Within HSE06 on r²SCAN geometries, an O atom (bonded to 2 In, 1 Ga and 1 Zn; 2.69 Å from the defect) at an O vacancy holding one H (charge -1; as H on metal; the missing O was bonded to 2 In and 2 Zn; nearest metals In at 2.0 Å, Zn at 2.0 Å, In at 2.5 Å, Zn at 2.8 Å and Ga at 3.6 Å) in a-InGaZnO4 (remark: such values missed their lab check; a learned potential made the glass; it may ionize in a larger cell; metals trap two of the electrons, and in HSE06 such forms are almost never as stable as charge +1) is found to have a C_Q (e²qQ/h) of ¹⁷O of 4.89 MHz.